Simulation summary

crystal	space group	method	formation energy [eV per atom]
Ti4C3	C2/m, monoclinic	DFT (r2SCAN)	-0.9
Ca4TiSn3Si4O20	P-1	r²SCAN+rVV10	-3.0